bare (0001)-oriented ruthenium surface, C atom (bonded to 3 H and Pt, and to Ru of the surface; one of 2 alike) of intact adsorbed Pt(MeCp)Me3, 0.99 nm⁻² coverage by RPBE ΔSCF on r²SCAN+rVV10 geometries (remark: its lab check passed, but had no case like this; partly dissociated, with a bond stretched by over 18%; at best metastable, as a reacted form is lower) => C 1s binding energy (referenced to the Fermi level, calibrated to one measured line) 283.77 eV